First-principles data

* CsTmZnSe3 [Cmcm], nitrogen incorporated on the selenium sublattice (NSe), Wyck. 4c, x/a = 0, y/b = 0.95, z/c = 0.25: r²SCAN+rVV10 with HSE06 band edges (remark: further charges may be stable) number of unpaired spins in charge state 0 1, number of unpaired spins in charge state -1 0.00